Compound; Space group; Theory; Volume [Å³/atom]
triclinic C₁₄H₁₃N₅O₅; P1̄, triclinic; r²SCAN+rVV10; 9.5
Co5RuAl6; Cmmm; r²SCAN; 11.7
tetragonal Ra₂InO₃F; P4/nmm, tetragonal; r²SCAN; 18.4
monoclinic VW₂Al₈; C2/m, monoclinic; r²SCAN; 14.8
monoclinic Al₂CrO₅; C2/c, monoclinic; r²SCAN+U; 9.1
hexagonal Ti₆NiSb₂; P6̄2m, hexagonal; r²SCAN; 17.5
HgSn2Br4; Cc; r²SCAN+rVV10; 34.2
Ti4Fe3Co; Pmmm; r²SCAN; 13.1
Pd14PtZn; Amm2; r²SCAN; 14.9
NaHoCdCl6; P-31c; r²SCAN+rVV10; 25.9
Ti3Pd2Al3; Immm; r²SCAN; 15.6
monoclinic C₁₂H₁₅N₇O₂; P2₁/m, monoclinic; r²SCAN+rVV10; 8.6